DFT results

K$_{2}$Au$_{3}$ (space group Immm, No. 71)
functional: r2SCAN
crystallographic density D$_{x}$: 8.22 g/cm³
decomposition energy (negative if stable): -47 meV per atom
cohesive energy: 2.76 eV per atom
electronic DOS g(E$_{F}$): 0.21 per eV per atom

KSn$_{2}$Br$_{5}$ (space group I4/mcm, No. 140)
functional: r2SCAN+rVV10
crystallographic density D$_{x}$: 4.56 g/cm³
decomposition energy (negative if stable): -15 meV per atom
cohesive energy: 3.05 eV per atom

Zr2Ru (space group I4/mcm)
functional: r2SCAN
crystallographic density D$_{x}$: 7.76 g/cm³
decomposition energy (negative if stable): 85 meV per atom
cohesive energy: 6.29 eV per atom
electronic DOS g(E$_{F}$): 0.85 per eV per atom

Fe$_{2}$(SO$_{4}$)$_{2}$F$_{3}$ (space group P$\bar{1}$, No. 2)
functional: r2SCAN+U
crystallographic density D$_{x}$: 2.76 g/cm³

EuH$_{3}$ (europium(III) hydride) (space group Fm$\bar{3}$m, No. 225)
functional: r2SCAN
crystallographic density D$_{x}$: 6.73 g/cm³
decomposition energy (negative if stable): 104 meV per atom
cohesive energy: 2.71 eV per atom
electronic DOS g(E$_{F}$): 0.62 per eV per atom

Mn3Co2RuAs3 (space group Amm2)
functional: r2SCAN
crystallographic density D$_{x}$: 8.19 g/cm³
decomposition energy (negative if stable): 46 meV per atom
cohesive energy: 4.09 eV per atom
electronic DOS g(E$_{F}$): 0.48 per eV per atom

WOsB4 (space group Pmma)
functional: r2SCAN
crystallographic density D$_{x}$: 12.56 g/cm³
cohesive energy: 7.17 eV per atom
electronic DOS g(E$_{F}$): 0.18 per eV per atom

LiCu$_{2}$P$_{2}$ (space group I4/mmm, No. 139)
functional: r2SCAN
crystallographic density D$_{x}$: 4.62 g/cm³
decomposition energy (negative if stable): -21 meV per atom
electronic DOS g(E$_{F}$): 0.19 per eV per atom

BaMnFe4O8 (space group P3)
functional: r2SCAN+U
crystallographic density D$_{x}$: 5.11 g/cm³
decomposition energy (negative if stable): 49 meV per atom

Y$_{4}$Bi$_{2}$F (space group I4/mmm, No. 139)
functional: r2SCAN
crystallographic density D$_{x}$: 7.10 g/cm³
cohesive energy: 4.38 eV per atom
electronic DOS g(E$_{F}$): 0.792 per eV per atom

Co2ErB2 (space group P-1)
functional: PBE
crystallographic density D$_{x}$: 8.79 g/cm³
decomposition energy (negative if stable): 34 meV per atom
electronic DOS g(E$_{F}$): 0.51 per eV per atom

Ti$_{2}$Cd$_{7}$B$_{2}$ (space group P$\bar{6}$m2, No. 187)
functional: r2SCAN
crystallographic density D$_{x}$: 7.80 g/cm³
cohesive energy: 2.96 eV per atom
electronic DOS g(E$_{F}$): 0.40 per eV per atom

Sr$_{2}$CoSbO$_{6}$ (space group P$\bar{1}$, No. 2)
functional: r2SCAN
crystallographic density D$_{x}$: 6.06 g/cm³
decomposition energy (negative if stable): 28 meV per atom
cohesive energy: 5.02 eV per atom

CoFe$_{2}$Se$_{4}$ (space group P2$_{1}$/m, No. 11)
functional: r2SCAN
crystallographic density D$_{x}$: 4.83 g/cm³
cohesive energy: 3.75 eV per atom
electronic DOS g(E$_{F}$): 0.296 per eV per atom

Ba2CuReO6 (space group R3m)
functional: r2SCAN
crystallographic density D$_{x}$: 7.51 g/cm³
decomposition energy (negative if stable): -9 meV per atom
cohesive energy: 5.51 eV per atom

Mn$_{3}$O$_{4}$(OH)$_{2}$ (space group Cm, No. 8)
functional: r2SCAN+U
crystallographic density D$_{x}$: 4.55 g/cm³
decomposition energy (negative if stable): 6 meV per atom